Computed values

Crystal  Case  Functional  Effective number of nearest neighbors of O  Mean O bond length [angstrom]
Pca2₁ Hf₀.₅Zr₀.₅O₂ with 6.25% Y on cation sites, compensated by vacancies on 1.56% of O sites  clamped to the polar phase's (111) plane at +3% biaxial strain, in its own lowest orientation, one quasi-random Hf15Zr15Y2O63 cell  r2SCAN+rVV10  3.3  2.151
t-Hf₀.₅Zr₀.₅O₂:Sc (P42/nmc) with 6.25% Sc on the cation sublattice and 1.56% charge-compensating V_O on the O sublattice  clamped to the polar phase's (001) plane at -3% biaxial strain, in its own lowest orientation, one quasi-random Hf15Zr15Sc2O63 cell  r2SCAN+rVV10  3.4  2.132
t-Hf₀.₅Zr₀.₅O₂:Gd (P42/nmc) with 6.25% Gd on the cation sublattice and 1.56% charge-compensating V_O on the O sublattice  clamped to the polar phase's (001) plane at -2% biaxial strain, in its own lowest orientation, one quasi-random Hf15Zr15Gd2O63 cell  r2SCAN+rVV10  3.4  2.145